Calculated properties

Within ωB97X-D3(BJ), the transition state of the gas-phase ligand exchange Cu(dmap)2 + Zn(C2H5)2 → Cu(C2H5)(dmap) + Zn(C2H5)(dmap) (doublet path; dmap: 1-dimethylamino-2-propoxide) is found to have a length of the forming Zn–O bond of 2.02 Å and a MBO of the forming Zn–O bond of 0.29.